Simulation summary

| formula | symmetry | system | functional | remark | result |
|---|---|---|---|---|---|
| the reaction cyclo[CH(SiI)CHCHCHCH]* → (Cp)* + SiI* on Co/Si-terminated CoSi(100) | - | - | r2SCAN+rVV10//rev-vdW-DF2 | not checked against measurements; the slab's lower magnetic state isn't used | reaction energy relative to isolated adsorbed species, without coadsorbate interactions 0.28 eV |
| AlN(10-10) with one NH2 adsorbed at each top-layer Al site and one H at each top-layer N site | - | Al atom (in C2H6Al; bonded to 2 C, and to 2 N of the surface) of the adsorbed product of the step N-H* + AlMe3 → N-AlMe2* + CH4, coverage 1.08 per nm² | r2SCAN ΔSCF on r2SCAN+rVV10 geometries | its lab check passed, but had no case like this; its calibration, in a metal, may not carry over; the product may have lower forms | Al 2p3/2 core-level binding energy (CLBE, from the surface's pre-adsorption vacuum level, aligned to one measured peak) 77.20 eV |
| 4H-SiC(000-1) with H on all other sites | - | reaction SiH3* → SiH2* + H* (decomposition of an adsorbed fragment; the group's H moves to a surface C atom that is two bonds from its site) at two neighbouring top atoms (C-SiH3 and bare C), 0.98 nm² cell | r2SCAN+rVV10 | - | H-C internuclear distance across the new bond in the optimized product structure 1.10 angstrom |
| Hf(NEt2)4 adsorbed on W(110), with half a layer of O in threefold hollows (2×1) | - | coverage 0.59 per nm², intact | r2SCAN+rVV10 | not checked against measurements | adsorption energy, negative when adsorption is favourable -1.87 eV |
| β-Ga2O3 (C2/m) with S on 2.78% of the O sites (1.6×10²¹ cm⁻³) | - | periodic array of neutral dopants, site beside 3 Ga (1 of them tetrahedral), at the undoped r2SCAN lattice, no spin-orbit coupling | HSE06 on r2SCAN geometries | not checked against measurements; the valence band edge is ill-defined | shift caused by doping in the lowest of the levels split from the top of the valence band -0.127 eV; spectral weight of the lowest sublevel of the split valence band edge 68 %; doping-induced shift of the second-lowest sublevel of the split valence band edge 0.687 eV; spectral weight of the second-lowest sublevel of the split valence band edge 19 % |
| zinc-blende SiGe | - | Mn_i, an ordered alloy, in the lowest form on its migration path | PBEsol | not checked against measurements | defect relaxation volume in charge state +1 at EF = E_VBM 6.2 Å3; Ω_rel for q = +1 with EF at the conduction-band minimum 3.1 Å3 |
| Be-alloyed rock-salt MgO containing 2 Be in place of Mg per 16 formula units | - | one quasi-random cell, (001) film clamped to the lattice of TiN, space group P1, pseudocubic axes a ≤ b, single domain at 0 K and fixed strain | PBEsol | not checked against measurements; r2SCAN+rVV10 misses the rise in permittivity seen in real (Be,Mg)O films | large-signal out-of-plane permittivity over ±1 MV/cm 9.83; polarisation response to a 1 MV/cm field normal to the film, in the less polarisable sense 0.78 μC/cm²; electrostatic energy density stored at 1 MV/cm in the dielectrically stiffer direction along the film normal 0.39 J/cm³ |
| the aqueous cleavage of the Ge-O bond of Ge(OH)3-OGeH3 (a cluster model of GeO2) by acid hydrolysis with H3O⁺ | - | 3 further explicit waters, etchant at 1 mol/L, associative path | ωB97M-V/C-PCM//B3LYP-D4 | this method missed its lab check; probably too high, as the hydronium must stay beside the bond | G_rel of the reactant complex (RC) at 25 °C, with the infinitely separated reactants set to zero 41.4 kJ/mol; ΔG_TS1 referenced to the separate reactants (Ge–O bond making and H transfer, T = 25 °C) 37.3 kJ/mol; free energy of the adduct intermediate relative to the isolated reactants at 25 °C 30.6 kJ/mol; ΔG‡ of TS2 (Ge–O scission with 2 H transfers, 25 °C) measured from the separated reactants 71.0 kJ/mol; product-complex free energy at 25 °C, referenced to the free reactants 47.5 kJ/mol |
| rutile germanium(IV) oxide | P42/mnm, #136 | Co_Ge, in its lowest form at each charge | DD-r2SCAN | not checked against measurements | Ω_rel at q = 0 -1.9 Å3 |
| GeAsSe | Pnna | interstitial Fe | HSE06 | a lower state may be missing; this method missed its lab check on levels | E_ZPL (electron capture, initial charge +2) 1.23 eV; reorganization energy for electron capture by the q = +2 defect 0.11 eV; free-to-bound emission peak (radiative electron capture, initial q = +2) 1.12 eV; emission bandwidth at 300 K for electron capture by a center of charge +2 0.17 eV |
| wet-etch step in which HF in water breaks the Si-Cl bond of SiCl2(OH)-Cl | - | 3 further explicit waters, etchant at 1 mol/L, associative path | ωB97M-V/C-PCM//B3LYP-D4 | this method missed its lab check | Gibbs energy of activation at 25 °C taken as the largest increase from the reactants or any preceding minimum 49.7 kJ/mol; decadic logarithm of the Eyring–Polanyi rate per bond in s⁻¹ at 25 °C with etchant at 1 mol dm⁻³ 4.1 |
| Sc-Os compound ScOs2 | P63/mmc, #194 | r2SCAN structure | r2SCAN + Boltzmann transport with a constant mean free path | not checked against measurements | transverse ordinary magnetoresistance Δρ/ρ0 (three-axis mean, B × mean free path = 100 T·nm) 1.6 %; transverse ordinary magnetoresistance Δρ/ρ0 (three-axis mean, B × mean free path = 1000 T·nm) 44 %; orbital contribution to the longitudinal magnetoresistance at Bλ = 100 T nm, averaged over x, y and z 0.71 %; orbital contribution to the longitudinal magnetoresistance at Bλ = 1000 T nm, averaged over x, y and z 16 % |
| single sulfur vacancy in a freestanding 2H-WS2 monolayer at a biaxial tensile strain of 2% | - | - | dielectric-dependent range-separated hybrid r2SCAN | such values missed their lab check | ε(1-/0) − Ev 2.02 eV; Ec − ε(1-/0) 0.40 eV; absolute (0/-1) transition level (vacuum level = 0) -4.30 eV |
| reaction MoCp(CO)2(NO)* → Mo(cyclo[CCHCHCHCH])(CO)2(NO)* + H* on Mo(110) precovered with 1.7 (Cp) per nm² | - | 1.75 nm² cell | optB88-vdW//rev-vdW-DF2 | the same calculation in rev-vdW-DF2 missed its lab check on clean surfaces' barriers; the barrier may be too high, as the path starts above the reactants' lowest state | transition-state level on the energy profile, with the gas-phase reactant as zero -3.76 eV |
| α-Al2O3 | R-3c | Si on Al's site, charge -1, no free-carrier scattering, 1e20 defects/cm³, averaged over directions | HSE06 (partly with r2SCAN force constants) + T-matrix and Boltzmann transport | the same calculation in r2SCAN missed its lab check on dopants that give free carriers; the defect's scattering is probably a little low | κL (300 K, boundary MFP 20 nm) 10.2 W/(m·K); κL (300 K, boundary MFP 100 nm) 15.5 W/(m·K); κL (300 K, boundary MFP 1000 nm) 22.4 W/(m·K) |
| N2 on Si-terminated C54-TiSi2(111) | - | - | optB88-vdW//rev-vdW-DF2 | the same calculation in rev-vdW-DF2 missed its lab check on binding energies | G_ads (harmonic), 10 Pa, 200 °C 0.76 eV; G_ads (harmonic), 10 Pa, 300 °C 0.98 eV; G_ads (harmonic), 10 Pa, 400 °C 1.20 eV |
| gaseous Hnacnac | - | name: N,N'-dimethyl-2,4-pentanediimine (enamine) | ωB97M-V//ωB97X-D3(BJ) | - | VIE 7.03 eV; adiabatic ionization potential 6.85 eV |
| 3-layer WSe2 with AbA BcB AbA stacking | - | sites lettered from the bottom, anions in capitals | optB86b-vdW | not checked against measurements | van der Waals gap between the facing atomic planes of layers 1 and 2 from the bottom 3.196 angstrom; van der Waals gap between the facing atomic planes of layers 2 and 3 from the bottom 3.196 angstrom |
| O loss from IO2⁺ to give IO⁺ in the gas phase | - | - | ωB97M-V//ωB97X-D3(BJ) | not checked against measurements; spin-contaminated | energy of dissociation at 0 K 1.99 eV |
| amorphous In-Zn oxide (In:Zn = 1:3) | - | Zn atom (bonded to 5 O; 3.90 Å from the defect) at an O vacancy (charge 0; the missing O was bonded to 1 In and 3 Zn; nearest metals Zn at 1.6 Å, Zn at 1.8 Å, In at 1.9 Å, Zn at 3.1 Å and Zn at 3.2 Å) | HSE06 on r2SCAN geometries | such values missed their lab check; a learned potential made the glass; it may ionize in a larger cell | C_Q(⁶⁷Zn) -16.9 MHz |
| HBr adsorbed on bare bixbyite In2O3(111) | - | coverage 0.56 per nm², reacted: split into Br (on In) and H (on O), 1 Br-H bond opened | RPBE-D3//r2SCAN+rVV10 | not checked against measurements; other products may be lower | reactive adsorption energy from the gas (negative if exothermic) -2.54 eV |
| non-crystalline In–Ga–Zn oxide with [In]:[Ga]:[Zn] = 5:1:3 | - | In atom (bonded to 6 O; 3.55 Å from the defect) at interstitial H (charge -1; as a hydroxyl; nearest metals Zn at 2.6 Å, In at 2.6 Å, Zn at 3.0 Å, In at 3.0 Å and In at 3.2 Å) | LAK on r2SCAN geometries | such values missed their lab check, which had only other elements; a learned potential made the glass; it may ionize in a larger cell; metals trap two of the electrons, and in HSE06 such forms are almost never as stable as charge +1; includes a lasting rearrangement of the glass | nuclear quadrupole interaction constant C_Q(¹¹⁵In) -332 MHz |
| α-AlF3(01-12), six-coordinated site | - | reaction Al(dmae)* + F* + Hdmae(g) → Al(dmae)2* + HF(g) (dmae = 2-dimethylaminoethoxide) at a top Al atom (originally bonded to 6 F), 1.92 nm² cell | r2SCAN+rVV10 | not checked against measurements; crowded by its periodic images | ΔE_rxn for the ligand-uptake step -0.32 eV |
| near-interfacial nitrogen vacancy in the Al2O3/GaN(0001) system | - | 3.5 Å into the GaN from interface 2, the N face, (000-1), of GaN against Al2O3, at a site bonded to 4 Ga | HISS | one site in one model; not converged with the cell's size; the same calculation in HSE06 missed its lab check | effective Hubbard correlation energy U of the defect at charge +2 -0.14 eV |
| the aqueous cleavage of the Si-N bond of Si(NHSiH3)2F-NHSiH3 (a cluster model of silicon nitride) by H3PO4 | - | 3 further explicit waters, etchant at 1 mol/L, associative path | r2SCAN-D4/SMD//B3LYP-D4 | this method missed its lab check | G_rel of the reactant complex (RC) at 25 °C, with the infinitely separated reactants set to zero 23.9 kJ/mol; Gibbs free energy of the first transition state (Si-O bond formation) relative to the separated reactants at 25 °C 36.0 kJ/mol; Gibbs free energy at 25 °C of adduct intermediate Int1 referenced to the infinitely separated reactants 25.8 kJ/mol; ΔG of TS2 vs. separated reactants (H transfer, 25 °C) 30.7 kJ/mol; ΔG of the second intermediate vs. separated reactants (adduct, 25 °C) 1.1 kJ/mol; Gibbs free energy of the third intermediate (adduct) relative to the separated reactants at 25 °C -5.7 kJ/mol |
| bare ruthenium(0001) | - | reaction Ru(EtCp)(dmpd) → C14H19Ru* + H* (by C-H scission; Ru(EtCp)(dmpd) = (2,4-dimethylpentadienyl)(ethylcyclopentadienyl)ruthenium) at a full inhibitor layer of butanal (bound by butanal → C4H7O* + ½ H2; 3.8 per nm²), less one molecule per cell,, 1.57 nm² cell, gas at 10 Pa | transition-state theory on rev-vdW-DF2//r2SCAN+rVV10 | not checked against measurements; assumes that the H is carried off; with estimated vibrations | common logarithm of the net per-site reaction rate in s⁻¹ at 150 °C, competition from other reactions ignored 0.3; common logarithm of the net per-site reaction rate in s⁻¹ at 250 °C, competition from other reactions ignored 0.0; common logarithm of the net per-site reaction rate in s⁻¹ at 350 °C, competition from other reactions ignored -0.1 |
| a-GaZnO (Ga:Zn = 2:1) | - | Zn atom (neighbours O at 1.92, 1.95 and 2.03 Å; nearest metal Zn at 2.98 Å; 1.91 Å from the defect) at an O vacancy (charge +1; the missing O was bonded to 2 Ga and 1 Zn; nearest metals Zn at 1.9 Å, Ga at 1.9 Å, Ga at 2.5 Å, Ga at 3.1 Å and Ga at 3.2 Å) | LAK on r2SCAN geometries | a learned potential made the glass; this form is never the stable one in HSE06 | s-like net spin within the atom's PAW radius 0.027 electrons; p-projected spin density integrated over the atomic PAW sphere 0.030 electrons; atomic d spin population ρd within the PAW radius 0.010 electrons |
| non-crystalline In–Ga–Zn oxide with [In]:[Ga]:[Zn] = 4:2:3 | - | O atom (bonded to 2 In and 2 Zn; 2.76 Å from the defect) at interstitial H (charge -1; as H on metal; nearest metals In at 1.8 Å, Zn at 2.3 Å, In at 2.8 Å, Zn at 3.0 Å and Zn at 3.1 Å) | HSE06 on r2SCAN geometries | such values missed their lab check; a learned potential made the glass; usually not the lowest form at this charge | ¹⁷O quadrupolar coupling constant C_Q 2.63 MHz |
| isolated Cr⁰–Hf⁰ atom pair | - | lowest electronic state found, relative to the separate atoms | scalar-relativistic MP2 | not checked against measurements; lacks spin-orbit coupling, which matters here; less sure, as one determinant describes the pair poorly; far from CCSD(T), as second order isn't enough | interatomic potential at 1.5 Å 2.365 eV; interatomic potential at 1.6 Å -3.483 eV; interatomic potential at 1.8 Å -1.773 eV |
| HfBr3(ads) on HfN(100) with Hf/N termination | - | - | RPBE//rev-vdW-DF2 | the same calculation in rev-vdW-DF2 missed its lab check on binding energies | G_ads (harmonic), 10 Pa, 200 °C -1.20 eV; G_ads (harmonic), 10 Pa, 300 °C -0.91 eV; G_ads (harmonic), 10 Pa, 400 °C -0.63 eV |
| one W atom on free-standing monolayer 1H-MoS2 with three empty S columns about one ring | - | - | r2SCAN+rVV10 | not checked against measurements; may not be converged; leaving the opening costs more | barrier to cross the sheet from its landing position 2.32 eV |
| the reaction CCN* → CN* + C* on Ru/Si-terminated CsCl-type RuSi(110) | - | - | optB88-vdW//rev-vdW-DF2 | the same calculation in rev-vdW-DF2 missed its lab check | activation energy (Ea) relative to the adsorbed reactant state 1.34 eV |